Calculated properties

With transition-state theory on r2SCAN+rVV10, we obtain for the reaction Hf(OtBu)4 → Hf(OtBu)3* + OtBu* (Hf(OtBu)4 = tetrakis(tert-butoxo)hafnium) at a full inhibitor layer of (dimethylamino)trimethylsilane (bound by SiMe3(NMe2) → SiC5H14N* + ½ H2; 1.9 per nm²), less one molecule per cell, on clean ruthenium (0001) surface (surface cell area 1.57 nm², p = 10 Pa) (remark: not checked against measurements; an unconfirmed saddle; with estimated vibrations) a log10 of the prefactor of the reaction from the adsorbed state in s⁻¹ (250 °C) of 11.8 and a log10 of the rate constant of the reaction from the adsorbed state in s⁻¹ (250 °C) of 1.3.